Calculated properties

When the (101) surface of Zr2TiGa2 (P4/mbm) (8.3 Å film) is calculated with hybrid DFT (HSE06), the density of states within about 0.2 eV of the Fermi level is 0.420 states/eV per atom, the spin polarisation near the Fermi level is -9.44 % and the largest spin moment on one atom is 1.304 μB.
We ran hybrid DFT (HSE06) on a neutral native S interstitial in In5S8 (I-4m2) (26-atom cell) and found that its density of states within about 0.4 eV of the Fermi level is 0.010 states/eV per atom.
We ran HSEsol on rutile O2V and found that its theoretical band gap is 0.00 eV. When O2V (monoclinic M1, P21/c) is measured, the band gap is 0.7 eV (approximate, insulating phase below 68 C).
We ran DFT (r2SCAN) on the (010) surface of InGa4NAs4 (Cm) (7.8 Å film) and found that its surface energy is 0.51 J/m2.
We ran DFT (r2SCAN) on a neutral Al-site vacancy (next to 2 Al, 4 B and 8 Ru) in Al3B2Ru4 (P4/mmm) (36-atom cell, from the pure elements) and found that its formation energy is 2.57 eV.
When a neutral Si-site vacancy in CGe5Si2 (Cmm2) (32-atom cell, from the pure elements) is calculated with DFT (r2SCAN), the formation energy is 1.95 eV.
When Sb substituting for Cd (next to 4 Se) in Cd3Se2Te (P31m) (1 in 18) is calculated with MACE-MPA-0+D3(BJ) (machine-learned potential), the substitution energy is 1.93 eV.
When a (010)-oriented surface of Al6Ni5Pt (Cmmm) (12.3 Å film) is calculated with r²SCAN+rVV10, the density of states within about 0.2 eV of the Fermi level is 0.433 states/eV per atom.
When a (110)-oriented surface of HfRb4Te4 (I-42m) (10.5 Å film) is calculated with N12 (remark: doubtful: it includes the strain energy of another functional's geometry), the surface energy is 0.15 J/m2.
We ran r²SCAN+rVV10 on CdS2Sn (P4/mmm) and found that its lattice constant a is 3.962 Å and its lattice constant c is 5.589 Å.
When Cd substituting for Mg (site 3 of 3) in Mg2Pt3Al (Cmmm) (1 in 12) is calculated with DFT (r2SCAN), the substitution energy is 0.93 eV.
When Hf substituting for La (site 3 of 5) in ordered La3In0.75Ga0.25 (P4/mmm) (1 in 24) is calculated with DFT-PBEsol, the density of states within about 0.4 eV of the Fermi level is 1.166 states/eV per atom.
When a neutral Te vacancy (next to 1 Pt and 2 V) in a sheet of PtV2Te6 (27-atom cell) is calculated with hybrid DFT (HSE06), the density of states within about 0.4 eV of the Fermi level is 0.186 states/eV per atom, the spin polarisation near the Fermi level is 9.48 % and the largest spin moment on one atom is 2.069 μB.
We ran mBEEF on a (010)-oriented surface of MoPt5 (Cmmm) (11.8 Å film) and found that its work function is 5.37 eV.
We ran DFT (LDA) on SnGeSe2Te2 (P1) (remark: doubtful: it includes the strain energy of another functional's geometry) and found that its energy of mixing from GeSeTe and SnSeTe in the C2 structure is 14.60 meV/atom.
When Sb substituting for Se in Hf3S4SeTe (Cm) (1 in 4) is calculated with r²SCAN+D3(BJ), the theoretical gap between filled and empty levels is 0.000 eV.
When a (001)-oriented surface of NbNi4 (Imma) (12.2 Å film) is calculated with DFT (LDA), the density of states within about 0.2 eV of the Fermi level is 0.765 states/eV per atom.
When Pt2S5Se3Te2 (P1) is calculated with DFT (r2SCAN) (remark: doubtful: the gap is so narrow that the bands may be inverted), the electron effective mass is 0.41 m_e.
When the (010) surface of Mg2CdHgSe4 (Cm) (4.3 Å film) is calculated with DFT-PBEsol, the ionization potential is 5.97 eV.
We ran PBEsol+DMFT on a (001)-oriented surface of Al2Fe8Si (C2/m) (5.3 Å film) and found that its largest lasting moment of a d shell in the paramagnet is 2.532 μB and its largest instantaneous moment of a d shell is 2.730 μB.
We ran DFT-PBEsol on the (11-20) surface of CdZnSe2 (R3m) (4.1 Å film) and found that its ionization potential is 5.78 eV.
We ran DFT (r2SCAN) on a neutral Nb-on-Na antisite (14-fold site) in Na3NbS2Se2 (Fmm2) (32-atom cell) and found that its theoretical widest gap near the Fermi level is 0.972 eV and its theoretical gap between filled and empty levels is 0.434 eV.
When Al4CrRu5 (P4/mmm) is calculated with AM05, the density of states within about 0.2 eV of the Fermi level is 0.757 states/eV per atom, the spin polarisation near the Fermi level is 17.21 % and the largest spin moment on one atom is 1.231 μB.
We ran DFT-PBEsol on a neutral In-on-Ag antisite in AgInScY (F-43m) (32-atom cell) and found that its density of states within about 0.4 eV of the Fermi level is 0.849 states/eV per atom.
When Au substituting for Al in AlN (1 in 36) is calculated with DFT (r2SCAN), the lattice constant a is 3.119 Å, the lattice constant c is 5.002 Å, the mean distance from the doped site to its 4 nearest neighbours is 2.159 Å and the change in volume per atom is 1.262 %.
When the (0001) surface of IrPt3Sb8 (R-3) (7.5 Å film) is calculated with DFT (r2SCAN), the density of states within about 0.2 eV of the Fermi level is 0.542 states/eV per atom.
When W substituting for Cr (site 3 of 3) in Ba5Cr5O14 (P-3m1) (1 in 5) is calculated with DFT-PBEsol (remark: not the ground state; doubtful), the theoretical widest gap near the Fermi level is 0.272 eV.
When BaCuBiSe3 (P21/m) is calculated with hybrid DFT (HSE06), the lattice constant a is 8.970 Å, the lattice constant b is 4.218 Å, the lattice constant c is 9.235 Å, the density is 6.340 g/cm³, the mean distance to the nearest neighbour is 2.778 Å and the β of the conventional cell is 104.1 °.
We ran DFT (r2SCAN) on AlAu6La2 (P-3m1) and found that its lattice constant a is 6.361 Å, its lattice constant c is 5.568 Å, its density is 12.65 g/cm³, its mean distance to the nearest neighbour is 2.734 Å and its shortest distance between two atoms is 2.610 Å.
We ran hybrid DFT (HSE06) on a (11-20)-oriented surface of AgCu4Pt2 (R3m) (5.4 Å film) and found that its density of states within about 0.2 eV of the Fermi level is 0.257 states/eV per atom.
When Sr substituting for K in CuF6K2Ni (I4/mmm) (1 in 6) is calculated with DFT-PBEsol, the lattice constant a is 5.704 Å, the lattice constant c is 7.968 Å, the mean distance from the doped site to its 12 nearest neighbours is 2.735 Å and the change in volume per atom is 1.992 %.
When a neutral F interstitial in PtNiF2 (R-3m) (36-atom cell, from the pure elements) is calculated with DFT (LDA) (remark: doubtful: it includes the strain energy of another functional's geometry), the formation energy is -2.64 eV.